Within r2SCAN, a LuTaB4(0001) slab in P6/mmm is found to have an E_vac − EF of 3.45 eV.